DFT results

According to HSE06, substitutional Sr on the Hf site in monoclinic HfO₂ (P2₁/c, monoclinic) (remark: the host may rearrange around Sr_Hf(0)) has a (0/−2) level relative to the valence band maximum of 1.21 eV and a (0/−2) level's depth below the conduction band minimum of 4.48 eV. At the r²SCAN+rVV10 level, a (100) slab of Bi₂CaMn (P4/nmm, tetragonal) (Bi2CaMn termination above Bi2CaMn) shows an outward displacement of the outermost Ca atoms relative to the slab centre of -0.21 Å, an outward displacement of the outermost Mn atoms relative to the slab centre of -0.43 Å and an outward displacement of the outermost Bi atoms relative to the slab centre of 0.19 Å. According to r²SCAN with HSE06 band edges, Ba₂CaO₆Te (Fm3̄m, cubic) (remark: only lower bounds) has a p-type limit of E_F − E_V of 0.75 eV. At the DD-RSH-CAM level, antisite Zn on the P sublattice in Mg₂P₂Zn (P3m1, trigonal) (crystallographic site 1a located at 0, 0, 0.61) (remark: further charges may be stable) shows a (+3/+1) level relative to the valence band maximum of 0.59 eV, a (+3/+1) level's depth below the conduction band minimum of 1.17 eV, a (+1/0) level relative to the valence band maximum of 0.99 eV, a (+1/0) level's depth below the conduction band minimum of 0.77 eV, a (0/−1) level relative to the valence band maximum of 1.12 eV and a (0/−1) level's depth below the conduction band minimum of 0.64 eV. According to r2SCAN, a (101̄) slab of Cl₉Na₂O₂Pr₄ (P2₁/m, monoclinic) (2 Cl termination above Cl) has an outward displacement of the outermost Cl atoms relative to the slab centre of -0.14 Å. At the r²SCAN+rVV10 level, a (100) slab of ordered Mg₀.₇₅Hg₀.₂₅Te (P4̄3m, cubic) (half a plane of Mg termination above 2 Te, from the bulk band edges) shows a valence band maximum below the vacuum level of 6.52 eV. At the r2SCAN level, Cu/Tl site exchange in CuO₄PTl (C2/c, monoclinic) (charge: 0) (remark: ends as another defect, in which an exchanged atom lies far from the site that it was given) shows an E_f (close antisite pair) of 2.54 eV. According to r2SCAN, the (001) surface of Ba3IrO5 (Immm) (ending in Ba over 2 O) has an outward displacement of the outermost Ba atoms relative to the slab centre of -0.15 Å. According to r²SCAN+rVV10 with HSE06 band edges, an Al monovacancy in AlCuSe₄Sn (I4̄, tetragonal) (remark: further charges may be stable) has an unpaired electron count at charge -2 of 1 and an unpaired electron count at charge -3 of 0.00. According to DD-RSH-CAM, substitutional Si on the P site in monoclinic GeP (crystallographic site 4i, (x, y, z) = (0.34, 0, 0.32)) has a (0/−1) level relative to the valence band maximum of 0.04 eV and a (0/−1) level's depth below the conduction band minimum of 1.09 eV. At the r²SCAN with HSE06 band edges level, substitutional Si on the Sb site in B₃O₈Rb₂Sb (P2₁/c, monoclinic) (remark: further charges may be stable) shows an unpaired electron count at charge 0 of 1 and an unpaired electron count at charge -1 of 0.00. At the r²SCAN+rVV10 with HSE06 band edges level, In vacancy in CdInAsS (R3m) (in the growth that favours it most) (remark: further charges may be stable) shows a defect formation energy at mid-gap of 2.23 eV.